Computed values

| formula | symmetry | functional | remark | result |
|---|---|---|---|---|
| Sc3NiSi2 | Pnma | r2SCAN | - | G-modulus 57.0 GPa; elastic modulus 143 GPa; Poisson coefficient 0.26; density 3.82 g/cm3; bulk modulus B 94.6 GPa; universal elastic anisotropy index 0.81 |
| trigonal Zn2Ga3 | #164 | r2SCAN | - | free-carrier plasma frequency 9.64 eV; vF,rms 14.2 ×10⁵ m/s; λ × ρ0 7.75 ×10⁻¹⁶ Ω m²; min. plasma freq. 8.92 eV; maximum plasma frequency 10.93 eV; ρ × λ (best axis) 6.42 ×10⁻¹⁶ Ω m² |
| orthorhombic Ca3Mg2Pt3In | #38 | r2SCAN | - | Ca 3d contribution to N(EF) in states per eV per Ca atom 0.28; Pt 5d contribution to N(EF) in states per eV per Pt atom 0.15; In 5s contribution to N(EF) in states per eV per In atom 0.069; In 5p contribution to N(EF) in states per eV per In atom 0.74 |
| tetragonal Ba2HgTe2F2 | #115 | r2SCAN+rVV10 | - | number of 5p electrons per tellurium atom in filled states 5.1; mean energy of the filled tellurium 5p states measured from the valence band edge -1.47 eV; number of 2p electrons per fluorine atom in filled states 5.7; mean energy of the filled fluorine 2p states measured from the valence band edge -5.04 eV |
| rhombohedral La8Ir3PdAu4 | #166 | r2SCAN | metallic, and in good metals electrons carry most of the heat | Pugh's ratio B/G 2.59; longitudinal sound velocity vL 3.21 km s⁻¹; transverse speed of sound 1.62 km s⁻¹; Debye sound velocity vD 1.82 km s⁻¹; Debye temperature θD 178 K; minimum lattice thermal conductivity 0.39 W/mK |
| monoclinic PmPaSe4 | #12 | r2SCAN+rVV10 | 4f levels left out | calculated minimum vertical gap between the valence and conduction bands 1.16 eV; calculated band gap including spin-orbit coupling 0.92 eV; calculated lowest direct bandgap including spin-orbit interaction 0.97 eV |
| K3Bi3SnS8 | R-3m | r2SCAN+rVV10 | - | energy above hull (E_hull) 12 meV/atom; cohesive energy 3.42 eV per atom; density 4.45 g/cm3; spin-orbit-corrected formation energy per atom -0.782 eV per atom |
| tetragonal CePuH4 | #123 | r2SCAN | - | density of states at the Fermi level 0.18 per eV per atom |
| triclinic Rb4GeTcS6 | #1 | r2SCAN+rVV10 shifted to the HSE06 gap | - | calculated optical absorption onset relative to Eg 0.05 eV; direct absorption edge (α = 10 μm⁻¹) 2.57 eV; direct contribution to the absorption coefficient at 589 nm 3.6 per μm; limiting efficiency of a 0.5-micrometre-thick solar cell based on the direct absorption spectrum 18.9 % |
| orthorhombic Fe2CuGe2 | #51 | r2SCAN | - | maximum local spin magnetic moment μ_spin within a sphere 2.37 Bohr magnetons; ΔE (lowest non-altermagnetic order minus lowest altermagnetic order) -238 meV per magnetic atom |
| monoclinic FeC2O4·2H2O | - | HSE06 | - | largest magnitude of the magnetisation integrated over one Fe-centred atomic sphere 3.50 Bohr magnetons |
| Cu2PdIn | F-43m | r2SCAN | - | interband imaginary permittivity ε″ at 0.5 eV 5.3; interband imaginary permittivity ε″ at 0.75 eV 1.7; interband imaginary permittivity ε″ at 1 eV 0.94; interband imaginary permittivity ε″ at 1.25 eV 0.60; interband imaginary permittivity ε″ at 1.5 eV 0.40; interband imaginary permittivity ε″ at 2 eV 3.3 |